{"compound": "Sc4AgS2 (scandium silver sulfide)", "space_group": "#63", "method": "DFT-r2SCAN", "total magnetic moment per atom [μB/atom]": 0.0}
{"compound": "Li2PtAl intermetallic", "space_group": "#216", "method": "DFT-r2SCAN", "formation energy from the elements [eV/atom]": -0.7}